Simulation summary

With DFT-r2SCAN, we obtain for Sc$_4$ZrIn$_5$ (space group #123) a mean imaginary part of the interband dielectric function from 800 to 2500 nm of 24. With DFT-r2SCAN, we obtain for NiRh2S4 (space group Imma) a mean imaginary part of the interband dielectric function from 800 to 2500 nm of 32.